First-principles data

Compound & Symmetry & Case & Functional & Remark & Result \\
\hline
Ni vacancy on Al/Ni-terminated D513 Ni2Al3(01-11) & - & most stable termination, unreconstructed & r2SCAN + transition-state theory with r2SCAN vibrations & this method missed its lab check on pure metals' adatoms; a lower path may exist; this ideal face wouldn't be stable in equilibrium & log10 of the defect's own diffusion coefficient in cm²/s at 300 °C (across [100]) -24.2 \\
RhSi & P2$_1$3, cubic & rhodium-on-silicon-site plus silicon monovacancy pair & r2SCAN + transition-state theory with r2SCAN vibrations & this method missed its lab check on diffusion in compounds & log10 of the defect's own diffusion coefficient in cm²/s at 300 °C -11.3 \\
Al$_3$Hf & I4/mmm, tetragonal & hafnium-on-aluminum-site plus aluminum monovacancy pair, D0_22 structure & PBEsol + transition-state theory with r2SCAN vibrations & the same calculation in r2SCAN missed its lab check on diffusion in compounds; its lowest form is Hf vacancy plus 2 × Hf on Al's site & log10 of the defect's own diffusion coefficient in cm²/s at 300 °C (along c) -18.9 \\
IrSi & Pnma & Si vacancy & RPBE + transition-state theory with r2SCAN vibrations & the same calculation in r2SCAN missed its lab check on diffusion in compounds; the perfect crystal would probably distort at 0 K; a lower path may exist; the crystal distorts easily, so it may depend on the cell; an unusually small prefactor, for which the harmonic approximation is untested & log10 of the defect's own diffusion coefficient in cm²/s at 300 °C (along a) -15.8 \\
Os2Al3 & I4/mmm & interstitial Al & PBEsol + transition-state theory with r2SCAN vibrations & the same calculation in r2SCAN missed its lab check on diffusion in compounds; a lower path may exist; uses lower magnetic states in which it wasn't relaxed & log10 of the defect's own diffusion coefficient in cm²/s at 300 °C (along c) -19.0 \\
CoSi$_2$ & Fm$\bar{3}$m, cubic & Si self-interstitial & PBEsol + transition-state theory with r2SCAN vibrations & the same calculation in r2SCAN missed its lab check on diffusion in compounds; its lowest form is Si on Co's site plus Co interstitial; the vibrations may not be converged with the k-points & log10 of the defect's own diffusion coefficient in cm²/s at 300 °C -23.9 \\
PtAl & P2$_1$3, cubic & Pt self-interstitial & PBEsol + transition-state theory with r2SCAN vibrations & the same calculation in r2SCAN missed its lab check on diffusion in compounds & log10 of the defect's own diffusion coefficient in cm²/s at 300 °C -10.2 \\
the Si adatom on Si-terminated MnP-type NiSi(101) & - & top atoms shifted to the lowest form found in the cut's own cell & RPBE + transition-state theory with r2SCAN vibrations & the same calculation in r2SCAN missed its lab check on pure metals' adatoms; a lower path may exist; this form of the face wouldn't be stable in equilibrium & log10 of the defect's own diffusion coefficient in cm²/s at 300 °C (across [010]) -8.7 \\
ZrSi & Cmcm & Zr on Si's site paired with one Si vacancy & r2SCAN + transition-state theory with r2SCAN vibrations & this method missed its lab check on diffusion in compounds & log10 of the defect's own diffusion coefficient in cm²/s at 300 °C (along c) -23.8 \\
surface La vacancy on La-terminated Al$_2$La(331) (C15 structure) & - & most stable termination, unreconstructed & RPBE + transition-state theory with r2SCAN vibrations & the same calculation in r2SCAN missed its lab check on pure metals' adatoms; this ideal face wouldn't be stable in equilibrium & log10 of the defect's own diffusion coefficient in cm²/s at 300 °C (along [-110]) -16.5; log10 of the surface mass-transport diffusivity δD in cm³/s at 100 °C (along [-110], stoichiometric crystal) -45.1; log10 of the surface mass-transport diffusivity δD in cm³/s at 300 °C (along [-110], stoichiometric crystal) -32.8; log10 of the surface mass-transport diffusivity δD in cm³/s at 400 °C (along [-110], stoichiometric crystal) -29.4 \\
Al$_2$Ca & Fd$\bar{3}$m, cubic & V_Al–V_Ca complex & r2SCAN + transition-state theory with r2SCAN vibrations & this method missed its lab check on diffusion in compounds & log10 of the defect's own diffusion coefficient in cm²/s at 300 °C -9.4 \\
Si_ad on Si-terminated LaSi$_2$(101) (ThSi$_2$ type) & - & bulk-terminated surface & PBEsol + transition-state theory with r2SCAN vibrations & the same calculation in r2SCAN missed its lab check on pure metals' adatoms; its lowest form is Si vacancy plus 2 × Si adatom; a lower path may exist; another, rearranged cut of this plane is lower; this ideal face wouldn't be stable in equilibrium & log10 of the defect's own diffusion coefficient in cm²/s at 300 °C (across [010]) -16.4 \\
Al3Sc & Pm-3m & Al on Sc's site paired with one Sc vacancy & r2SCAN + transition-state theory with r2SCAN vibrations & this method missed its lab check on diffusion in compounds & log10 of the defect's own diffusion coefficient in cm²/s at 300 °C -31.8 \\
the Al adatom on Al/Ni-terminated CsCl-type NiAl(110) & - & ideal cut & r2SCAN + transition-state theory with r2SCAN vibrations & this method missed its lab check on pure metals' adatoms & log10 of the defect's own diffusion coefficient in cm²/s at 300 °C (along [001]) -5.3; log10 of the surface mass-transport diffusivity δD in cm³/s at 100 °C (along [001], stoichiometric crystal) -31.2; log10 of the surface mass-transport diffusivity δD in cm³/s at 300 °C (along [001], stoichiometric crystal) -23.4; log10 of the surface mass-transport diffusivity δD in cm³/s at 400 °C (along [001], stoichiometric crystal) -21.2 \\
HfSi2 & Cmcm & Hf on Si's site paired with one Si vacancy & r2SCAN + transition-state theory with r2SCAN vibrations & this method missed its lab check on diffusion in compounds & log10 of the defect's own diffusion coefficient in cm²/s at 300 °C (along b) -21.5 \\
Al vacancy on Al/Pt-terminated fluorite PtAl2(110) & - & bulk-terminated surface & RPBE + transition-state theory with r2SCAN vibrations & the same calculation in r2SCAN missed its lab check on pure metals' adatoms; this ideal face wouldn't be stable in equilibrium & log10 of the defect's own diffusion coefficient in cm²/s at 300 °C (along [-110]) -9.0; log10 of the surface mass-transport diffusivity δD in cm³/s at 100 °C (along [-110], stoichiometric crystal) -31.1; log10 of the surface mass-transport diffusivity δD in cm³/s at 300 °C (along [-110], stoichiometric crystal) -23.6; log10 of the surface mass-transport diffusivity δD in cm³/s at 400 °C (along [-110], stoichiometric crystal) -21.6 \\
isolated Al adatom on C2/m-phase CuAl(20$\bar{1}$) with Al/Cu termination & - & ideal cut, cell with β = 125° & RPBE + transition-state theory with r2SCAN vibrations & the same calculation in r2SCAN missed its lab check on pure metals' adatoms; another, rearranged cut of this plane is lower; this ideal face wouldn't be stable in equilibrium & log10 of the defect's own diffusion coefficient in cm²/s at 300 °C (across [0-10]) -11.8 \\
CoSi & P2$_1$3, cubic & Co self-interstitial & r2SCAN + transition-state theory with r2SCAN vibrations & this method missed its lab check on diffusion in compounds & log10 of the defect's own diffusion coefficient in cm²/s at 300 °C -13.8 \\
the Si adatom on Si-terminated C54 TiSi2(111) & - & top atoms shifted to the lowest form found in the cut's own cell, with a the shortest axis and c the longest & r2SCAN + transition-state theory with r2SCAN vibrations & this method missed its lab check on pure metals' adatoms; a lower path may exist; the path runs obliquely to this direction & log10 of the defect's own diffusion coefficient in cm²/s at 300 °C (along [-110]) -7.6; log10 of the surface mass-transport diffusivity δD in cm³/s at 100 °C (along [-110], stoichiometric crystal) -28.2; log10 of the surface mass-transport diffusivity δD in cm³/s at 300 °C (along [-110], stoichiometric crystal) -21.7; log10 of the surface mass-transport diffusivity δD in cm³/s at 400 °C (along [-110], stoichiometric crystal) -19.9 \\
Pt atom adsorbed on Si-terminated Pt$_2$Si(001) (I4/mmm phase) & - & most stable termination, unreconstructed & PBEsol + transition-state theory with r2SCAN vibrations & the same calculation in r2SCAN missed its lab check on pure metals' adatoms; this ideal face wouldn't be stable in equilibrium & log10 of the defect's own diffusion coefficient in cm²/s at 300 °C -8.7; log10 of the surface mass-transport diffusivity δD in cm³/s at 100 °C (stoichiometric crystal) -24.7; log10 of the surface mass-transport diffusivity δD in cm³/s at 300 °C (stoichiometric crystal) -19.5; log10 of the surface mass-transport diffusivity δD in cm³/s at 400 °C (stoichiometric crystal) -18.1 \\
Ca atom adsorbed on Al-terminated Al$_4$Ca(101) (I4/mmm phase) & - & most stable termination, unreconstructed & r2SCAN + transition-state theory with r2SCAN vibrations & this method missed its lab check on pure metals' adatoms; a lower path may exist; this ideal face wouldn't be stable in equilibrium & log10 of the defect's own diffusion coefficient in cm²/s at 300 °C (along [010]) -14.7 \\
Al$_3$Lu & Pm$\bar{3}$m, cubic & Al self-interstitial & RPBE + transition-state theory with r2SCAN vibrations & the same calculation in r2SCAN missed its lab check on diffusion in compounds; the barrier is too low for transition-state theory & log10 of the defect's own diffusion coefficient in cm²/s at 300 °C -3.8 \\
Al$_3$Zr & I4/mmm, tetragonal & Al self-interstitial, Al3Zr-type structure & RPBE + transition-state theory with r2SCAN vibrations & the same calculation in r2SCAN missed its lab check on diffusion in compounds & log10 of the defect's own diffusion coefficient in cm²/s at 300 °C (in the basal plane) -8.0 \\
Ru(ads) on the CsCl-type RuAl(111) surface (Al termination) & - & most stable termination, unreconstructed & PBEsol + transition-state theory with r2SCAN vibrations & the same calculation in r2SCAN missed its lab check on pure metals' adatoms; this ideal face wouldn't be stable in equilibrium; uses lower magnetic states in which it wasn't relaxed & log10 of the defect's own diffusion coefficient in cm²/s at 300 °C -13.5; log10 of the surface mass-transport diffusivity δD in cm³/s at 100 °C (stoichiometric crystal) -33.2; log10 of the surface mass-transport diffusivity δD in cm³/s at 300 °C (stoichiometric crystal) -25.7; log10 of the surface mass-transport diffusivity δD in cm³/s at 400 °C (stoichiometric crystal) -23.6 \\
silicon vacancy defect on the (130) surface (Si termination) of C49-structured ZrSi$_2$ & - & most stable termination, unreconstructed & RPBE + transition-state theory with r2SCAN vibrations & the same calculation in r2SCAN missed its lab check on pure metals' adatoms; a lower path may exist; this ideal face wouldn't be stable in equilibrium & log10 of the defect's own diffusion coefficient in cm²/s at 300 °C (across [001]) -17.0 \\
HfAl & Cmcm, orthorhombic & missing Hf atom & PBEsol + transition-state theory with r2SCAN vibrations & the same calculation in r2SCAN missed its lab check on diffusion in compounds; a lower path may exist & log10 of the defect's own diffusion coefficient in cm²/s at 300 °C (along b) -18.7 \\
Al8Mo3 & C2/m & Mo on Al's site paired with one Al vacancy, cell with β = 101° & r2SCAN + transition-state theory with r2SCAN vibrations & this method missed its lab check on diffusion in compounds; a lower path may exist; uses lower magnetic states in which it wasn't relaxed & log10 of the defect's own diffusion coefficient in cm²/s at 300 °C (along a) -22.1 \\
Cu adatom on Al-terminated θ-CuAl2(001) & - & most stable termination, unreconstructed & r2SCAN + transition-state theory with r2SCAN vibrations & this method missed its lab check on pure metals' adatoms & log10 of the defect's own diffusion coefficient in cm²/s at 300 °C -7.3; log10 of the surface mass-transport diffusivity δD in cm³/s at 100 °C (stoichiometric crystal) -25.8; log10 of the surface mass-transport diffusivity δD in cm³/s at 300 °C (stoichiometric crystal) -20.3; log10 of the surface mass-transport diffusivity δD in cm³/s at 400 °C (stoichiometric crystal) -18.8 \\
W$_5$Si$_3$ & I4/mcm, tetragonal & Si self-interstitial & r2SCAN + transition-state theory with r2SCAN vibrations & this method missed its lab check on diffusion in compounds & log10 of the defect's own diffusion coefficient in cm²/s at 300 °C (in the basal plane) -13.7 \\
OsSi & Pm-3m & interstitial Os & RPBE + transition-state theory with r2SCAN vibrations & the same calculation in r2SCAN missed its lab check on diffusion in compounds; a lower path may exist & log10 of the defect's own diffusion coefficient in cm²/s at 300 °C -7.8 \\
Cu2Al3 & P-3m1 & interstitial Cu & r2SCAN + transition-state theory with r2SCAN vibrations & this method missed its lab check on diffusion in compounds & log10 of the defect's own diffusion coefficient in cm²/s at 300 °C (in the basal plane) -12.7 \\
the Si adatom on Hf/Si-terminated FeB-type HfSi(001) & - & ideal cut, lowest-energy termination & r2SCAN + transition-state theory with r2SCAN vibrations & this method missed its lab check on pure metals' adatoms; this ideal face wouldn't be stable in equilibrium & log10 of the defect's own diffusion coefficient in cm²/s at 300 °C (along [010]) -14.3 \\